r2SCAN run on Cs2PuBr3Cl3 [P1] (remark: doubtful: it includes the strain energy of another functional's geometry) finished: energy of mixing from Cs2PuCl6 and Cs2PuBr6 in the P-3m1 structure = 3.473 meV/atom